Calculated properties

* amorphous tantalum silicon aluminum titanium oxide (Si/(Ta+Si+Al+Ti) = 0.19, Al/(Ta+Si+Al+Ti) = 0.15, Ti/(Ta+Si+Al+Ti) = 0.15): r²SCAN+rVV10 (remark: a learned potential made the glass) harmonic c_V at 500 K 0.471 J/(g K), harmonic c_V at 600 K 0.492 J/(g K)
* amorphous silicon sodium aluminum oxide (Na/(Si+Na+Al) = 0.32, Al/(Si+Na+Al) = 0.27): r²SCAN+rVV10 (remark: a learned potential made the glass) ε_∞ 2.26, ε_s 6.44